First-principles data

[r2SCAN] tetragonal Sr2Pt3ZnGe4 [P-4m2]: states at the Fermi level = 0.39 per eV per atom
[r2SCAN] orthorhombic YIr3Si2 [Imma]: states at the Fermi level = 0.23 per eV per atom
[r2SCAN] tetragonal Co2NiZn [P4mm]: states at the Fermi level = 0.62 per eV per atom
[r2SCAN] Sr3PtGe3 [C2/m]: states at the Fermi level = 0.35 per eV per atom